## purple plague [Fm-3m, #225], aluminum-site yttrium
optB86b-vdW on r2SCAN geometries results
remark: not checked against measurements; may not be converged with the cell's size
dissolution energy of Y with elemental bulk Y and Al as reference states: 0.43 eV

## an extra Co atom in amorphous AlN, charge -1, Fermi level at mid-gap, mean over cells' lowest sites
HSE06 on r2SCAN geometries results
remark: not checked against measurements; a learned potential made the glass
solution energy relative to a free cobalt atom: -0.86 eV